1. Pd$_5$Te (C2/m, no. 12): GGA-PBEsol min. optical phonon freq. at Γ (imag. as negative) 61.19 cm-1
2. (101) Pd$_4$BaGe$_4$ surface (I4/m, no. 87), 8.3 Å film: GGA-PBEsol specific surface energy 0.92 J/m2
3. Sc$_4$Sb$_3$Se (Cmmm, no. 65), Sn$_{Sb}$ center (site 1 of 2), 1 in 12: r²SCAN+SOC mean density of states in a window of roughly ±0.4 eV centred on E$_F$ 0.294 states/eV per atom
4. V$_2$Bi$_4$O$_{11}$ (P$\bar{1}$, no. 2), Mo$_{V}$ center, 1 in 4: HISS (remark: doubtful: differences from other cells or methods may come from unequal k-meshes, smearings or other settings) highest spin moment of any atom 0.504 Bohr magnetons
5. wurtsalt ZrZnN$_2$, P$_{N}$ center (6-fold site), 1 in 18: evGW@r²SCAN theoretical largest gap near E$_F$ 2.608 eV, theoretical ε(lowest unoccupied) − ε(highest occupied) 2.608 eV
6. Ni3Sn2Sb2 (Cm), (010) surface, 8.1 Å film: r²SCAN work function φ 4.59 eV
7. AgNb$_2$F$_{12}$ (P$\bar{1}$, no. 2): r²SCAN (remark: doubtful: it includes the strain energy of another functional's geometry) formation enthalpy -2.92 eV per atom
8. Pt$_3$S$_2$Se$_2$Te$_2$ (C2/m, no. 12): HSE mean density of states in a window of roughly ±0.2 eV centred on E$_F$ 0.132 states/eV per atom
9. CoS2Cl2 (C2/m), (001) surface, 20.9 Å film: r²SCAN (remark: doubtful: a missing or small moment may come from starting with too little spin, or none) specific surface energy 0.44 J/m2
10. Ag2CuAlSe4 (I-4): GGA-PBEsol unit cell dimension a 5.760 Å, lattice constant c 11.15 Å
11. ordered CaPb$_2$Te$_{1.5}$Se$_{1.5}$ (Pmmm, no. 47): r²SCAN-L median energy of optical excitations 3.127 eV
12. WNb$_5$CN$_5$ (Cm, no. 8), neutral V$_{N}$ center (site 3 of 5), 36-atom cell, from the pure elements: GGA-PBEsol E$_f$ 3.00 eV
13. (110) Ni$_4$HfMg$_3$ surface (P4/mmm, no. 123), 6.5 Å film: GGA-PBEsol work function φ 4.16 eV
14. Ga$_3$AlAu$_3$CuZr$_4$ (R3m, no. 160): r²SCAN θ$_D$^el 316.1 K
15. Zr$_5$Sb$_3$S (P6$_3$/mcm, no. 193), Mo$_{Sb}$ center, 1 in 12: HSE mean density of states in a window of roughly ±0.4 eV centred on E$_F$ 0.465 states/eV per atom
16. Mn2Co3Al (Cmmm), (010) surface, 11.9 Å film: HISS (remark: doubtful: it includes the strain energy of another functional's geometry) specific surface energy 1.34 J/m2
17. NiIr$_8$ (Immm, no. 71): GGA-PBEsol theoretical band-gap energy 0.00 eV
18. CdZnGe2O6 (C2/c): r²SCAN minimum nearest-neighbour distance 1.736 Å
19. Pt$_2$NbHfGe$_2$ (Pmn2$_1$, no. 31): HSE (remark: doubtful: it includes the strain energy of another functional's geometry) formation enthalpy -0.88 eV per atom
20. AgInSe$_2$ (silver indium diselenide) (Pna2$_1$, no. 33): optB88-vdW (remark: doubtful: it includes the strain energy of another functional's geometry) formation enthalpy -0.38 eV per atom; vs lab value: AgInSe2 (I-42d): formation enthalpy = -241.8 kJ/mol
21. TaYN$_2$ (Pnma, no. 62), La$_{Y}$ center, 1 in 8: r²SCAN+D3(BJ) mean density of states in a window of roughly ±0.4 eV centred on E$_F$ 0.205 states/eV per atom
22. W2IrRh (I4/mmm): r²SCAN atomic volume 14.8 Å³ per atom
23. Sr$_2$Nb$_2$O$_7$ (strontium pyroniobate) (Cmcm, no. 63): r²SCAN theoretical band-gap energy 2.81 eV; vs lab value: Sr2Nb2O7 (phase not stated): band gap = 3.9 eV (indirect, with tail to 3.4 eV, photoelectrolysis quantum efficiency)
24. ordered CaSn$_{0.75}$Ge$_{0.25}$N$_2$ (R$\bar{3}$m, no. 166), neutral V$_{N}$ center (next to 3 Ca and 3 Sn), 32-atom cell, from the pure elements: GGA-PBEsol E$_f$ 2.48 eV